Simulation summary

SiO2(101) surface (α-cristobalite) bearing 4.9 OH/nm² as single silanols, reaction O-Ti(C5H5)(NMe2)2* + O3 → O-Ti(NMe2)2(C5H5O3)* (oxidant's insertion; following O-H* + TiCp(NMe2)3 → O-Ti(C5H5)(NMe2)2* + HNMe2; the grafted Ti is bonded to one O of the surface), 1.63 nm² surface cell by transition-state theory on r2SCAN+rVV10 (remark: not checked against measurements; a higher saddle may lie on the way; an electron probably moves on adsorption; one determinant describes ozone poorly; the surface has already gained unpaired spins) -> log10 k (s⁻¹) for barrier crossing from the adsorbed state, 100 °C 0.8, log10 k (s⁻¹) for barrier crossing from the adsorbed state, 200 °C 3.2, log10 k (s⁻¹) for barrier crossing from the adsorbed state, 300 °C 4.7, log10 k (s⁻¹) for barrier crossing from the adsorbed state, 400 °C 5.8